Task: estimate the HSE result for Ru$_2$Ba$_3$O$_7$ [I4/mmm, No. 139].
Answer: density of states N(E) averaged over approximately E$_F$ ± 0.4 eV 0.180 states/eV per atom, spin polarization ratio near the Fermi energy -90.87 % and maximum site-projected spin moment 1.270 μB

Task: estimate the HSE result for the Pb$_3$S$_2$Se (100) surface [Immm, No. 71] (film thickness 10.5 Å).
Answer: theoretical bandgap 0.4 eV

Task: estimate the HSEsol result for chalcopyrite ZnSiP2 [I-42d].
Answer: theoretical largest spacing between adjacent energy levels near the Fermi level 1.872 eV and theoretical gap between the highest occupied and lowest unoccupied levels 1.872 eV
Measurements on ZnSiP2 (I-42d) find a band gap of 2.08 eV (300 K, pseudodirect, reflectance spectra).

Q: What does HISS give for the Te$_{In}$ defect in InSb (indium monoantimonide) [P3m1, No. 156] (sublattice concentration 1/18)?
A: The maximum site-projected spin moment is 0.244 μB.

Q: What does HSE give for the GaIr$_2$Ti (100) surface [I4/mmm, No. 139] (film thickness 4.1 Å)?
A: The density of states N(E) averaged over approximately E$_F$ ± 0.2 eV is 0.250 states/eV per atom.

Task: estimate the r²SCAN result for Sb substituting for Sn (6-fold site) in a sheet of Sn2O3 (1 in 12) (remark: doubtful).
Answer: valence band maximum below the vacuum level 4.4 eV

Q: What does HSE give for the Va$_{Te}^{×}$ defect (site 3 of 3) in W$_3$NbS$_5$Te$_3$ [P3m1, No. 156] (36-atom supercell, elemental reference states) (remark: doubtful: it includes the strain energy of another functional's geometry)?
A: The E$_f$ is 1.0 eV.

Q: What does r²SCAN give for the (100) surface of ZrRhAg2 [I4/mmm] (7.6 Å film)?
A: The work function φ is 4.2 eV.

Q: What does PET-MAD-S 1.6 (machine-learned potential) give for InSrP [Pnma, No. 62]?
A: The isotropic shear modulus μ (Hill approximation) is 30.84 GPa, the polycrystalline Young's modulus (Hill) is 76.42 GPa, the ν$_H$ is 0.239, the longitudinal wave velocity of the polycrystalline aggregate is 4.379 km/s, the transverse elastic wave velocity in the polycrystal is 2.564 km/s and the elastic Debye temperature θ$_D$ is 280.3 K.

Task: estimate the GGA-PBEsol result for the Zr$_{i}^{×}$ defect in Zr$_5$Sb$_3$ [P6$_3$/mcm, No. 193] (supercell size: 32 atoms).
Answer: density of states N(E) averaged over approximately E$_F$ ± 0.4 eV 0.732 states/eV per atom

Task: estimate the PET-OMAD-S (machine-learned potential) result for WMo9 [P4/mmm].
Answer: ΔH$_f$ 0.0 eV/atom

Q: What does r²SCAN give for Cd$_4$Pd$_2$Ni [I4/mmm, No. 139]?
A: The volume per atom is 17 Å3/atom.